PBEsol run on monoclinic Ni₂PtVSi₄ [No. 6] finished: ρ = 7.281 g cm⁻³, average nearest-neighbour interatomic distance = 2.311 Å, cell parameter a = 5.082 Å, b-axis lattice constant = 3.523 Å, c = 6.195 Å, lattice angle β of the conventional cell = 101.9 degrees
SCAN run on monoclinic ZrHfY₄Si₂O₁₄ [No. 8] finished: calculated smallest direct gap = 5.283 eV
PBEsol run on orthorhombic Al₈Co₂TaTi [No. 44], +3% biaxial strain in the (001) plane finished: cell parameter a = 4.172 Å, b-axis lattice constant = 7.041 Å, c = 12.07 Å, ρ = 5.270 g cm⁻³, average nearest-neighbour interatomic distance = 2.621 Å, smallest first-neighbour distance of titanium = 2.666 Å
PBEsol run on Ti2WNiSi4 [Pm], +1.2% biaxial strain in the (001) plane finished: electronic density of states near the Fermi level (within about 0.2 eV) = 0.509 states/eV per atom, ΔE vs. the undeformed cell = 3.201 meV atom⁻¹, average in-plane normal stress (+ tensile, − compressive) = 3.033 GPa